Calculated properties

crystal	symmetry	case	functional	frequency of the lowest Γ-point optical mode (negative values denote imaginary frequencies) [1/cm]
Hf2C	P-3m1	-	PET-MAD-S 1.6 (machine-learned potential)	109.4
trigonal ordered GaTe₀.₇₅Se₀.₂₅	P3m1	3 GPa	rVV10	25.57